DFT results

We ran r2SCAN + T-matrix and Boltzmann transport on interstitial Fe (Fe<sub>i</sub>) in AlAs (neutral, 2 unpaired electrons, 1e20 defects/cm³, 300 K, relaxation-time approximation) (remark: this method missed its lab check; leaves out scattering by the defect's spin or reorientation) and found that its frequency up to which the spectral thermal conductivity integrates to 50% of κ<sub>lat</sub> is 1.9 THz and its phonon mean free path ℓ at which the normalised accumulated κ is 50% is 250 nm.
We ran r2SCAN + T-matrix and Boltzmann transport on a substitutional Sb impurity at the As site (SbAs) in AsGa (neutral, 1e20 defects/cm³, 300 K, relaxation-time approximation) (remark: this method missed its lab check) and found that its frequency up to which the spectral thermal conductivity integrates to 50% of κ<sub>lat</sub> is 1.7 THz and its phonon mean free path ℓ at which the normalised accumulated κ is 50% is 180 nm.
We ran r2SCAN + T-matrix and Boltzmann transport on interstitial Fe in MgO [Fm-3m] (charge +2, 4 unpaired electrons, no free-carrier scattering, 1e20 defects/cm³, 300 K, relaxation-time approximation) (remark: this method missed its lab check on dopants that give free carriers; the defect's scattering is probably a little low; leaves out scattering by the defect's spin or reorientation; rough, as an atom is too loosely held to be harmonic) and found that its frequency up to which the spectral thermal conductivity integrates to 50% of κ<sub>lat</sub> is 6.3 THz and its phonon mean free path ℓ at which the normalised accumulated κ is 50% is 20 nm.
We ran HSE06 (partly with r2SCAN force constants) + T-matrix and Boltzmann transport on Ge on C's site in 4H-SiC [P63mc] (4H polytype, hexagonal (h) C site, charge +2, 2 unpaired electrons, no free-carrier scattering, 1e20 defects/cm³, 300 K, relaxation-time approximation) (remark: the same calculation in r2SCAN missed its lab check on dopants that give free carriers; the defect's scattering is probably a little low; leaves out scattering by the defect's spin or reorientation; rough, as its electronic state depends on the k-points; the force constants are rough) and found that its frequency up to which the spectral thermal conductivity integrates to 50% of κ<sub>lat</sub> is 7.6 THz and its phonon mean free path ℓ at which the normalised accumulated κ is 50% is 41 nm.
When interstitial Al (Al<sub>i</sub>) in cubic AsB (charge +1, no free-carrier scattering, 1e20 defects/cm³, 300 K, relaxation-time approximation) is calculated with HSE06 (partly with r2SCAN force constants) + T-matrix and Boltzmann transport (remark: the same calculation in r2SCAN missed its lab check on dopants that give free carriers; rough, as its electronic state depends on the k-points; the force constants are rough), the frequency up to which the spectral thermal conductivity integrates to 50% of κ<sub>lat</sub> is 1.9 THz and the phonon mean free path ℓ at which the normalised accumulated κ is 50% is 950 nm.
We ran HSE06 (partly with r2SCAN force constants) + T-matrix and Boltzmann transport on interstitial Ni in alpha-Al2O3 [R-3c] (charge +2, 2 unpaired electrons, no free-carrier scattering, 1e20 defects/cm³, 300 K, relaxation-time approximation) (remark: the same calculation in r2SCAN missed its lab check on dopants that give free carriers; the defect's scattering is probably a little low; leaves out scattering by the defect's spin or reorientation) and found that its frequency up to which the spectral thermal conductivity integrates to 50% of κ<sub>lat</sub> is 3.9 THz and its phonon mean free path ℓ at which the normalised accumulated κ is 50% is 62 nm.
When a substitutional Ru dopant (RuC) in C [Fd-3m] (neutral, 1e20 defects/cm³, 300 K, relaxation-time approximation) is calculated with r2SCAN + T-matrix and Boltzmann transport (remark: this method missed its lab check), the frequency up to which the spectral thermal conductivity integrates to 50% of κ<sub>lat</sub> is 13 THz and the phonon mean free path ℓ at which the normalised accumulated κ is 50% is 150 nm.
When a substitutional In impurity at the Be site (InBe) in wurtzite BeO (charge -1, no free-carrier scattering, 1e20 defects/cm³, 300 K, relaxation-time approximation) is calculated with r2SCAN + T-matrix and Boltzmann transport (remark: this method missed its lab check on dopants that give free carriers; the defect's scattering is probably a little low), the frequency up to which the spectral thermal conductivity integrates to 50% of κ<sub>lat</sub> is 9.7 THz and the phonon mean free path ℓ at which the normalised accumulated κ is 50% is 26 nm.
We ran HSE06 (partly with r2SCAN force constants) + T-matrix and Boltzmann transport on a substitutional Sn impurity at the Al site (SnAl) in AlN (charge +1, no free-carrier scattering, 1e20 defects/cm³, 300 K, relaxation-time approximation) (remark: the same calculation in r2SCAN missed its lab check on dopants that give free carriers; the defect's scattering is probably a little low) and found that its frequency up to which the spectral thermal conductivity integrates to 50% of κ<sub>lat</sub> is 6.2 THz and its phonon mean free path ℓ at which the normalised accumulated κ is 50% is 76 nm.
When a substitutional Si impurity at the In site (SiIn) in c-In<sub>2</sub>O<sub>3</sub> (S6-symmetric In site, charge +1, no free-carrier scattering, 1e20 defects/cm³, 300 K, relaxation-time approximation) is calculated with HSE06 (partly with r2SCAN force constants) + T-matrix and Boltzmann transport (remark: the same calculation in r2SCAN missed its lab check on dopants that give free carriers; the defect's scattering is probably a little low), the frequency up to which the spectral thermal conductivity integrates to 50% of κ<sub>lat</sub> is 1.5 THz and the phonon mean free path ℓ at which the normalised accumulated κ is 50% is 120 nm.
When a substitutional Sb impurity at the In site (SbIn) in InP (neutral, 1e20 defects/cm³, 300 K, relaxation-time approximation) is calculated with PBEsol (partly with r2SCAN force constants) + T-matrix and Boltzmann transport (remark: the same calculation in r2SCAN missed its lab check; from a small supercell, whose images affect the defect strongly; the force constants are rough), the frequency up to which the spectral thermal conductivity integrates to 50% of κ<sub>lat</sub> is 1.7 THz and the phonon mean free path ℓ at which the normalised accumulated κ is 50% is 130 nm.
When a substitutional Sb impurity at the B site (SbB) in c-BN (charge +1, 1 unpaired electron, no free-carrier scattering, 1e20 defects/cm³, 300 K, relaxation-time approximation) is calculated with PBEsol (partly with r2SCAN force constants) + T-matrix and Boltzmann transport (remark: the same calculation in r2SCAN missed its lab check on dopants that give free carriers; the defect's scattering is probably a little low; leaves out scattering by the defect's spin or reorientation; from a small supercell, whose images affect the defect strongly), the frequency up to which the spectral thermal conductivity integrates to 50% of κ<sub>lat</sub> is 12 THz and the phonon mean free path ℓ at which the normalised accumulated κ is 50% is 72 nm.